First-principles data

We ran PBEsol on HSE06 geometries on Nb at the Zr position complexed with Sr at the Zr position (Nb(Zr)–Sr(Zr)) in monoclinic ZrO2 (space group P21/c, #14) (charge 0, spin 1/2, about C1 symmetry, nucleus: Zr with 7 O at 1.98 to 2.49 Å, 2.1 Å from the atom with the most spin) (remark: this charge is never the stable one; the isotropic part lacks core polarization) and found that its Zr-91 spin-dipolar hyperfine constant A_dip (A∥ = A_iso + 2A_dip) is -1.21 MHz.
When La on Zr's site next to Ti on Hf's site in HfZrO4 (space group Pc) (polar orthorhombic phase, Hf and Zr in alternate (001) planes, charge 0, spin 1/2, about C1 symmetry, nucleus: Zr with 7 O at 2.03 to 2.29 Å, 2.17 Å from the atom with the most spin) is calculated with DD-PBE0 on HSE06 geometries (remark: a lower, rearranged state exists; the isotropic part lacks core polarization), the Zr-91 spin-dipolar hyperfine constant A_dip (A∥ = A_iso + 2A_dip) is -0.47 MHz.
We ran DD-PBE0 on HSE06 geometries on La at the Hf position complexed with Zr at the Hf position (La(Hf)–Zr(Hf)) in m-HfO2 (charge +1, spin 1, about C1 symmetry, nucleus: Zr with 7 O at 2.05 to 2.20 Å, part of the defect, 2.05 Å from the atom with the most spin) (remark: the isotropic part lacks core polarization) and found that its Zr-91 spin-dipolar hyperfine constant A_dip (A∥ = A_iso + 2A_dip) is -0.35 MHz.
We ran r²SCAN on HSE06 geometries on a vacant O site complexed with a vacant Si site (Va(O)–Va(Si)) in ZrSiO4 (space group I41/amd, #141) (charge -1, spin 1/2, about C1 symmetry, nucleus: Zr with 8 O at 2.07 to 2.28 Å, 2.07 Å from the atom with the most spin) (remark: this charge is never the stable one; the isotropic part lacks core polarization; in a test radical the isotropic part was over 25% off the all-electron value) and found that its Zr-91 spin-dipolar hyperfine constant A_dip (A∥ = A_iso + 2A_dip) is -3.07 MHz.